Calculated properties

Bi2ScO4F [C2/m], on the lattice of Bi2TlO4F; HSE06+BSE; refractive index at 589 nm with excitons: 2.503
Mg3WN3 [Cmcm]; DFT-HSE06; density of states within about 0.4 eV of the Fermi level: 0.050 states/eV per atom
SrAg2Se2 [I4/mmm]; PET-OMAD-S+D3(BJ) (machine-learned potential) (remark: without LO-TO splitting); highest zone-center phonon: 176 cm⁻¹
Pb4GeSe2Te3 [R3m]; GFN1-xTB (tight binding); lowest optical phonon at the zone centre (negative if imaginary): -103.5 cm⁻¹